compound & space group & system & method & remark & surface energy per unit area [J m-2] \\
\hline
Fe1 Ni1 Pt2(110) surface & P4/mmm & 3.8 Å film & EAM (force field) & - & 2.67 \\
Mg2 O3 Zn1(010) surface & Immm & 8.6 Å film & PBE+D3(BJ) & doubtful: it includes the strain energy of another functional's geometry & 1.27 \\
Co1 Pt1 Si2(001) surface & P2$_1$ & 4.8 Å film & MACE-MPA-0 (machine-learned potential) & - & 0.81 \\
MnFe3 & P-6m2 & (11-20) surface, 6.1 Å film & DFT (PBEsol) & doubtful & 4.06 \\
wurtzite BP(10$\bar{1}$0) surface & P6$_3$mc & 8.3 Å film & DFT (PBE) & - & 1.46 \\
C1 N1 V2(110) surface & P4/mmm & 8.3 Å film & MACE-MPA-0 (machine-learned potential) & - & 1.07 \\
Co1 Cu1 Sn1(11$\bar{2}$0) surface & P6$_3$/mmc & 6.4 Å film & DFT (PBE) & doubtful: it includes the strain energy of another functional's geometry & 1.04 \\
Co1 Cu1 Fe2(110) surface & Pmmm & 6.2 Å film & DFT (PBEsol) & doubtful: it includes the strain energy of another functional's geometry & 2.62 \\
chalcopyrite CuGaS$_2$(110) surface & - & 3.8 Å film & revPBE+U & doubtful: it includes the strain energy of another functional's geometry & 0.23 \\
Al2 Co1 Ni2(010) surface & Imm2 & 3.5 Å film & EAM (force field) & - & 2.48 \\
GaBAsSb & R3m & (11-20) surface, 3.8 Å film & PBE+D3 & doubtful: it includes the strain energy of another functional's geometry & 0.73 \\
β-TaNO & P21/c & (001) surface, 10.3 Å film & DFT (PBE) & - & 1.56 \\
LaAl2Pb2 & P-3m1 & (10-11) surface, 10.9 Å film & DFT-LDA & - & 0.81 \\
Ga3AsN2 & Cmc21 & (010) surface, 8.9 Å film & DFT-LDA & - & 1.19 \\
fluorite-type CoSi$_2$(111) surface & Fm$\bar{3}$m & 18.6 Å film & DFT (PBE) & - & 1.49 \\
ordered Mg$_{0.5}$Zn$_{0.5}$O(11$\bar{2}$0) surface & P3m1 & 8.2 Å film & DFT (PBE) & - & 1.10 \\
rock-salt YN & Fm-3m & (110) surface, 6.9 Å film & r2SCAN meta-GGA & - & 2.23 \\
ordered Zr$_{0.5}$Ti$_{0.5}$Si(100) surface & Pmn2$_1$ & 7.4 Å film & MACE-MPA-0 (machine-learned potential) & - & 1.87 \\
Al1 As1 Ga1 N1(11$\bar{2}$0) surface & P3m1 & 7.2 Å film & DFT (PBE) & - & 0.08 \\
Al2AsP & P3m1 & (11-20) surface, 9.8 Å film & DFT (PBE) & doubtful: it includes the strain energy of another functional's geometry & 0.71 \\
ZrSi2-type HfSi$_2$(001) surface & - & 5.5 Å film & PET-OMat-S (machine-learned potential) & - & 1.61 \\
Cd2 Mg1 O4 Zn1(11$\bar{2}$0) surface & P3m1 & 8.5 Å film & MACE-MPA-0 (machine-learned potential) & - & 0.72 \\
Ge1 N2 Zn1(11$\bar{2}$0) surface & R3m & 9.7 Å film & DFT-LDA & doubtful: it includes the strain energy of another functional's geometry & 1.60 \\
ordered AlP$_{0.2}$As$_{0.8}$(100) surface & Imm2 & 6.0 Å film & PET-OMat-S (machine-learned potential) & - & 0.77 \\